DFT results

Calculations on Li5CuO4 [C2/m] with DFT-r2SCAN yield a threshold energy for strong absorption (10 per micrometer) of 1.896 eV, a R at 589 nm of 29.79 %, a real part of the complex refractive index at 589 nm of 2.800, an extinction coefficient at 589 nm of 1.230, a real part of the complex refractive index at 193 nm of 1.579 and an extinction coefficient at 193 nm of 0.836.
Calculations on CePt4In [F-43m] with DFT-HSE06 yield a near-Fermi-level density of states (DOS, window half-width ≈ 0.4 eV) of 0.535 states/eV per atom.
Calculations on a neutral Ag vacancy (site 1 of 3) in Ag5SnSe6 [C2/m] (36-atom cell, from the pure elements) with DFT-PBEsol yield a ΔE_f of 0.35 eV.
With vdW-DF-cx, we obtain for the Sr_{La} defect in LaAuSi [P-6m2] (1 in 8) (remark: doubtful: it includes the strain energy of another functional's geometry) a substitution energy of 0.46 eV.
With DFT-r2SCAN, we obtain for the Ti2AgAl3 (010) surface [Cmmm] (12.4 Å film) a near-Fermi-level density of states (DOS, window half-width ≈ 0.2 eV) of 0.653 states/eV per atom.
With DFT-PBEsol, we obtain for MnFe4Ni [Amm2] a min. optical phonon freq. at Γ (imag. as negative) of 120.9 cm⁻¹.
Calculations on P substituting for Se (site 2 of 2) in Zn4SSe3 [I-42m] (1 in 12) with DFT-r2SCAN yield an a-axis lattice constant of 5.555 Å, a c lattice constant of 11.25 Å, an avg. dopant–NN distance (4 neighbors) of 2.317 Å and a change in average atomic volume of -0.883 %.
Calculations on the YAu3Ga2 (100) surface [C2/m] (7.6 Å film) with DFT-PBEsol yield a near-Fermi-level density of states (DOS, window half-width ≈ 0.2 eV) of 0.557 states/eV per atom.
With DFT-HSE06, we obtain for the neutral Co_{Ni} defect in ScCo2NiC [P4/mmm] (30-atom cell, from the pure elements) (remark: doubtful: it includes the strain energy of another functional's geometry) a ΔE_f of 0.76 eV.
Calculations on the UMn4P2 (001) surface [P42/mnm] (5.4 Å film) with MACE-MPA-0 (machine-learned potential) yield a surface formation energy of 2.08 J m-2.
Calculations on Y3RhAlIn2Ge2 [Ama2] with DFT-HSE06 (remark: doubtful: it includes the strain energy of another functional's geometry) yield an E_form of -0.93 eV/atom.
With DFT (LDA), we obtain for the In_{Cd} defect in Pb2CdSn3S6 [P-1] (1 in 4) (remark: doubtful: it includes the strain energy of another functional's geometry) a substitution energy of 0.01 eV.
Calculations on the Cd_{Pd} defect in L12 TiPd3 (1 in 24) with DFT (LDA) yield a near-Fermi-level density of states (DOS, window half-width ≈ 0.4 eV) of 1.192 states/eV per atom.
Calculations on NbPtSi2 [P4/nmm] with SOGGA yield a mean atomic volume of 14.8 Å³/atom.
With WC, we obtain for K2AuBr4 [P4/mmm] a near-Fermi-level density of states (DOS, window half-width ≈ 0.4 eV) of 0.290 states/eV per atom.
Calculations on the (100) surface of NdPt [Cmcm] (5.8 Å film) with DFT-PBEsol yield a surface formation energy of 1.32 J m-2.
With OFR2, we obtain for the Sc_{Y} defect (next to 6 S) in Y3SeS2 [P-3m1] (1 in 12) a near-Fermi-level density of states (DOS, window half-width ≈ 0.4 eV) of 0.498 states/eV per atom.
Calculations on the (110) surface of MnFe2PdNi2 [P4mm] (5.5 Å film) with MACE-MPA-0 (machine-learned potential) yield a surface formation energy of 1.84 J m-2.
Calculations on a sheet of HfTa2Te6 [C2/m] (2 layers) with DFT (LDA) yield a workfunction of 4.92 eV.
Calculations on the (010) surface of ZrGe [Cmcm] (20.1 Å film) with r²SCAN+SOC (remark: doubtful: it includes the strain energy of another functional's geometry) yield a surface formation energy of 1.48 J m-2.
Calculations on Mg2Pd3Sn2 [R3m] with DFT-HSE06 (remark: doubtful: it includes the strain energy of another functional's geometry) yield an E_form of -0.78 eV/atom.
With HSEsol, we obtain for SnHg3S4 [I-42m] a calculated band gap E_g of 1.15 eV.
Calculations on a neutral H interstitial in MnB2SnO6 [R-3] (40-atom cell) with RS-DDH (remark: doubtful) yield a calculated largest energy gap near the Fermi level of 2.097 eV.
Calculations on Na substituting for Ir in NbIr [P4/mmm] (1 in 16) with DFT-r2SCAN yield an a-axis lattice constant of 2.880 Å, a c lattice constant of 3.863 Å, an avg. dopant–NN distance (12 neighbors) of 2.908 Å and a change in average atomic volume of 1.128 %.
Calculations on the PdGa3Sn (010) surface [P21/m] (5.8 Å film) with DFT (LDA) yield a workfunction of 4.47 eV.
Calculations on YbAu2 [I4/mmm] with DFT-PBEsol yield a near-Fermi-level density of states (DOS, window half-width ≈ 0.4 eV) of 5.326 states/eV per atom.
With PBEsol+SOC, we obtain for HfMoO4 [Cmmm] a near-Fermi-level density of states (DOS, window half-width ≈ 0.2 eV) of 0.344 states/eV per atom, a largest local magnetic moment (spin contribution) of 1.693 μB and a largest magnitude of the atomic orbital moment μ_L of 0.095 μB.
Calculations on the (110) surface of PdAl4Si [I41/amd] (6.3 Å film) with r²SCAN+SOC yield a near-Fermi-level density of states (DOS, window half-width ≈ 0.2 eV) of 0.329 states/eV per atom.
Calculations on a neutral Ta vacancy in CaTaPd6 [P4/mmm] (32-atom cell) with DFT-HSE06 (remark: doubtful) yield a near-Fermi-level density of states (DOS, window half-width ≈ 0.4 eV) of 0.405 states/eV per atom.
With rev-vdW-DF2, we obtain for the neutral V_{Cd} defect (site 5 of 6) in Cd2SeTe [Pmm2] (24-atom cell, from the pure elements) (remark: doubtful: it includes the strain energy of another functional's geometry) a ΔE_f of 2.32 eV.
Calculations on In6AlP5Sb2 [P1] with DFT-r2SCAN yield an a-axis lattice constant of 4.255 Å, a b of 7.356 Å and a c lattice constant of 12.77 Å.
With DFT-r2SCAN, we obtain for the (001) surface of BaSn2O3 [Imma] (15.4 Å film) an electron affinity (EA) of 3.22 eV.